bare C54-TiSi2(001), reaction HfCl4 → HfCl3* + Cl* at a full inhibitor layer of bis(dimethylamino)dimethylsilane (bound by SiMe2(NMe2)2 → SiC4H12N* + C2H6N*; 1.3 per nm²), less one molecule per cell,, 1.57 nm² cell
functional: r2SCAN+rVV10
remark: not checked against measurements; the slab has a lower form
energy of the adsorbed products relative to the separated reactants: -3.69 eV

2×1-reconstructed Si(100) with both atoms of each dimer terminated by one H apiece, reaction Si-H* + Si3H8 → Si-SiH2(SiH3)* + SiH4, 1.18 nm² cell
functional: HSE06-D3(BJ)//r2SCAN+rVV10
remark: not checked against measurements
energy of the adsorbed products relative to the separated reactants: -0.64 eV
overall reaction energy, separated reactants to separated products: -0.45 eV
byproduct desorption energy, E_des: 0.19 eV

hydroxylated α-Al2O3(0001) with 15.3 bridging OH/nm², reaction OH* + EtSH → SEt* + H2O (surface group's replacement), 1.37 nm² cell
functional: HSE06-D3(BJ)//r2SCAN+rVV10
remark: not checked against measurements; the product isn't quite the equation's
reaction energy ΔE, separated reactants → separated products: 2.37 eV
E_rxn with the gaseous product still adsorbed, relative to the separated reactants: 1.52 eV
E_des (product): 0.85 eV

Mo(110) surface covered by half a monolayer of oxygen on triply coordinated sites in a (2×1) pattern, reaction BuSH → SBu* + H* (by S-H scission, with the H going to the surface's O; BuSH = butanethiol), 1.12 nm² cell
functional: optB88-vdW//r2SCAN+rVV10
remark: not checked against measurements
energy of the adsorbed products relative to the separated reactants: -1.65 eV

Cu2O(100) model of the Cu native oxide, with 5.6 bridging OH sites per nm², reaction [C2H5O]* + HfCl4 → Cl* + [C2H5O]HfCl3 at a full inhibitor layer of ethanol (bound by EtOH + OH* → C2H5O* + H2O; 5.6 per nm²), less one molecule per cell,, 1.43 nm² cell
functional: optB88-vdW//r2SCAN+rVV10
remark: not checked against measurements; other bonds change too
overall reaction energy, separated reactants to separated products: -0.36 eV

bare (0001) face of ruthenium, reaction Ru(dmbd)(CO)3 → Ru(dmbd)(CO)2* + CO* (Ru(dmbd)(CO)3 = tricarbonyl(2,3-dimethylbutadiene)ruthenium) at a full inhibitor layer of ethanol (bound by EtOH → C2H5O* + ½ H2; 5.7 per nm²), less one molecule per cell,, 1.57 nm² cell
functional: optB88-vdW//r2SCAN+rVV10
remark: not checked against measurements; the inhibitors move aside, over an unknown barrier
energy of the adsorbed products relative to the separated reactants: -1.63 eV

NiAl(110) with a terrace F coverage of 9.7 nm⁻², etch step *NiF + *F → NiF2(g) (the Ni is an adatom, and takes F from the terrace), 0.92 nm² cell
functional: RPBE//r2SCAN+rVV10
remark: not checked against measurements; other bonds change too; the open-shell product is less sure
reaction energy including product desorption: 1.98 eV
ΔE_des of the volatile product from its most stable adsorbed configuration located: 2.07 eV

SiHF3* → SiHF2* + F* on Ir(211)
functional: RPBE//rev-vdW-DF2
remark: not checked against measurements
energy change of the surface reaction, each species adsorbed on its own: 0.15 eV

decomposition step of surface-bound cyclic C(CHCH3)CHCHCHCH to cyclic C(CHCH3)CCHCHCH plus adsorbed H on Ni/Si-terminated NiSi(111)
functional: RPBE//rev-vdW-DF2
remark: not checked against measurements
energy change of the surface reaction, each species adsorbed on its own: -0.21 eV

Al(N(CH3)2)F2* → Al(N(CH3)2)F* + F* on the Al/Co-terminated CoAl(110) surface
functional: optB88-vdW//rev-vdW-DF2
remark: this method puts whole depositions too far uphill
energy change of the surface reaction, each species adsorbed on its own: 0.68 eV

SiCH3* -> CH3* + Si* on TaSi2(10-12) with Si termination
functional: RPBE//rev-vdW-DF2
remark: not checked against measurements
energy change of the surface reaction, each species adsorbed on its own: 0.36 eV

the reaction cyclo[CH(SiH2)CHCHCHCH]* → (Cp)* + SiH2* on Si-terminated CoSi2(111)
functional: optB88-vdW//rev-vdW-DF2
remark: not checked against measurements
energy change of the surface reaction, each species adsorbed on its own: -0.15 eV